Simulation summary

- YAH (yttrium monoaluminate), geometry: r2SCAN: GLLB-SC calculated band gap 6.97 eV